We ran r²SCAN+rVV10 on MgCdTe2 (113) (P-4m2, no. 115) and found that its surface energy is 0.6 J/m².
We ran DFT (r2SCAN) on WMn3B4 (011) (Pm, no. 6) and found that its surface energy is 2.9 J/m².
We ran DFT (r2SCAN) on Ta2B (112) (I4/mcm, no. 140) and found that its surface energy is 3.4 J/m².
When Ca6CdMnO8 (001) (P4/mmm, no. 123) is calculated with r²SCAN+U, the surface energy is 0.7 J/m².
When the (11-3) surface of Sr3Ta2O8 (C2/c) is calculated with DFT (r2SCAN), the surface energy is 0.7 J/m².
When the (0001) surface of Th2PbC (P63/mmc) is calculated with DFT (r2SCAN), the surface energy is 1.2 J/m².
We ran DFT (r2SCAN) on orthorhombic Ca2Sn (210) and found that its surface energy is 0.7 J/m².
We ran DFT (r2SCAN) on the (032) surface of Ag2ZnSiSe4 (Pc) (remark: perhaps lowered by a distortion) and found that its surface energy is 0.3 J/m².
We ran DFT (r2SCAN) on Sr2GaSbO6 (100) (I4/m, no. 87) and found that its surface energy is 1.4 J/m².
We ran DFT (r2SCAN) on Na2GeTeO6 (0001) (P-31c, no. 163) and found that its surface energy is 0.4 J/m².
When alpha-Ge3N4 (10-12) is calculated with DFT (r2SCAN), the surface energy is 2.2 J/m².
When RbSr2BiO5 (011) (Immm, no. 71) (another cut) is calculated with DFT (r2SCAN) (remark: may be polar), the surface energy is 1.0 J/m².